First-principles data

When substitutional Ag on the Si site in zinc-blende SiGe (F-43m, No. 216) (an ordered alloy, charge 0, spin 1/2, about Cs symmetry, nucleus: Si with 4 Ge at 2.37 to 2.41 Å, 2.37 Å from the atom with the most spin, mean of 2 alike) is calculated with HSE06 (remark: not the lowest state that a search found; not HSE06's ground state; may be spin-contaminated; sensitive to the k-mesh; rough, as it's sensitive to the k-mesh; the isotropic part lacks core polarization), the isotropic ²⁹Si hyperfine coupling a is -6.29 MHz and the axial ²⁹Si hyperfine coupling b (A∥ = a + 2b) is -4.16 MHz.